1. clean Ge(100)-p(2×2) surface with asymmetric dimers, surface Ge atom (bonded to 3 Ge, and to N of the adsorbate; 0.6 Å below the adsorbate-free surface's top heavy atom) beside the adsorbed product of the step Hf(NMe2)3* → Hf(NMe2)2* + NMe2* (earlier: Hf(NMe2)4 dissociates at its bond to NMe2), at a coverage of 0.78/nm²: PBEsol ΔSCF on r2SCAN+rVV10 geometries (remark: its lab check passed, but had no case like this; a 3p hole stands in for the 3d one; the product may have lower forms) core-level Ge 3d5/2 binding energy (from the vacuum level of the adsorbate-free surface, calibrated to one measured line) 34.27 eV, core-level Ge 3d5/2 binding-energy shift (relative to the substrate's own line) 0.45 eV